Simulation summary

monoclinic WMoS₃Se in Cm, (100) in-plane biaxial strain of +0.75% / DFT-PBE / hole mass (harmonic mean over directions) 0.748 m_e
tetragonal InTaO₄ in P4̄m2 / DFT-PBEsol / hole mass (harmonic mean over directions) 1.512 m_e
vacancy-ordered double perovskite Cs2SnCl6 in Fm-3m, +1.2% biaxial strain in the (001) plane / DFT-PBEsol (remark: doubtful) / hole mass (harmonic mean over directions) 1.736 m_e
Cd3Br4Cl2 in P-1, -2.4% biaxial strain in the (100) plane / r2SCAN+D3(BJ) (remark: doubtful) / hole mass (harmonic mean over directions) 1.194 m_e
tetragonal FeGa₃ in P4₂/mnm, (001) in-plane biaxial strain of -1.2% / DFT-r2SCAN (remark: doubtful) / hole mass (harmonic mean over directions) 2.073 m_e
orthorhombic AgTlTe in Pnma / DFT (LDA) (remark: doubtful) / hole mass (harmonic mean over directions) 0.438 m_e
KSrHfBiO6 in F-43m, -0.75% biaxial strain in the (111) plane / DFT-PBE (remark: doubtful) / hole mass (harmonic mean over directions) 1.389 m_e
trigonal GeBi₃SbS₇ in P3m1 / DFT (LDA) / hole mass (harmonic mean over directions) 0.338 m_e